First-principles data

LDA run on rhombohedral LaFBrI in R3m, no. 160 finished: calculated energy gap = 2.76 eV